Calculated properties

With GGA-PBE, we obtain for WMoN₂ [#187] (P-6m2 ordering, 62% unlike pairs) a volume per atom of 10.2 Å³ per atom.